[PBE0-D3(BJ)] gaseous Fe(PF3)5: shortest Fe-P distance (centre to ligand) = 2.064 Å, longest Fe-P distance (centre to ligand) = 2.086 Å, intrinsic atomic orbital charge on the central Fe = -0.21 e, Bader charge on the central Fe = -0.02 e